First-principles data

crystal; symmetry; case; method; remark; result; measured
Al5Cu4Fe(101) slab; P4/mmm; slab thickness = 8.6 Å; LDA; doubtful; theoretical band gap 0.00 eV; -
Br2Cl3Cs2IPb2; Pmm2; -; PBEsol; -; "lattice constant a 5.577 Å; lattice constant b 6.084 Å; lattice constant c 11.59 Å; density 4.533 g/cm³; mean distance to the nearest neighbour 3.060 Å; mean distance from Cs to its 10 nearest neighbours 4.018 Å"; -
Hf3SeS5; P31m; sheet, 2 layers; HSE06; -; ionization potential 6.69 eV; -
As4Au4Co4LaY; Pm; -; PET-OMat-S (machine-learned potential); -; bulk modulus 93 GPa; -
HfTiO4; C2/m; (100) surface, 15.0 Å film; PW91; doubtful: it includes the strain energy of another functional's geometry; surface energy 1.10 J/m²; -
MoSeTe; P3m1; sheet, 2 layers; LDA; -; electron affinity 3.75 eV; -
AlIn3P4(11-20) slab; P3m1; slab thickness = 4.1 Å; PBEsol; -; electron affinity 3.70 eV; -
MoO6W; P4mm; -; SCAN; -; "theoretical widest gap near the Fermi level 0.413 eV; theoretical gap between filled and empty levels 0.413 eV"; -
MgO4Sn3; I4mm; freestanding sheet, thickness of 2 layers; r2SCAN+D3(BJ); -; cleavage energy 0.49 J/m²; -
Janus PtSSe; P3m1; sheet, 4 layers; rev-vdW-DF2; doubtful: so small a gap may close between the k-points; theoretical band gap 0.05 eV; -
Ge3Pt4Si; I4mm; -; LDA; -; density of states within about 0.4 eV of the Fermi level 0.202 states/eV per atom; -
B1 FLi(001) slab; -; slab thickness = 4.0 Å; HSE06@PBE; -; theoretical smallest direct gap 8.789 eV; bulk FLi (NaCl structure, Fm-3m): band gap = 13.6 eV
CdMgTe2(11-20) slab; R3m; slab thickness = 9.2 Å; PET-OMAD-S (machine-learned potential); -; surface energy 0.29 J/m²; -
B6Co21Fe2; Fm-3m; neutral B interstitial, relative to the pure elements, supercell of 29 atoms; SevenNet-0 (machine-learned potential); -; formation energy 0.42 eV; -
Ag2BrCl; R-3m; biaxially strained by -1.5% in the (0001) plane ({111} in cubic notation); PBE; -; "lattice constant a 3.993 Å; lattice constant c 20.20 Å"; -
Al4CuIr; I422; Ni substitutional on Ir, 1 of 4 replaced; PET-OMat-S (machine-learned potential); -; substitution energy 0.76 eV; -
Cu3IrPt2; P3m1; -; r2SCAN; -; "density of states within about 0.4 eV of the Fermi level 0.687 states/eV per atom; spin polarisation near the Fermi level -8.85 %; largest spin moment on one atom 0.692 μB"; -
MoW2; I4/mmm; -; PW91; -; density of states within about 0.2 eV of the Fermi level 0.522 states/eV per atom; -
LuORbS(11-20) slab; R3m; slab thickness = 5.5 Å; HSE06@PBE; -; theoretical band gap 2.95 eV; -
Bi2S3Sc2Te3; Cm; -; PET-OMat-S+D3(BJ) (machine-learned potential); -; volume 26.8 Å³ per atom; -
sphalerite-type CdTe(110) slab; -; slab thickness = 20.6 Å; PBEsol; -; "mean distance to the nearest neighbour 2.786 Å; distance between the film's outermost nuclei 18.79 Å; shortest distance between two atoms 2.756 Å"; -
YScInN3; -; (010) film, about 7 Å thick (on the ordered crystal's own axes); LAK; -; electron affinity 2.36 eV; -
MnSe; P63/mmc; (10-10) surface, 6.5 Å film; LDA; not the ground state; net magnetic moment 1.92 μB per atom; -
Cd3SeTe2; P3m1; -; PBE; -; theoretical smallest direct gap 0.246 eV; -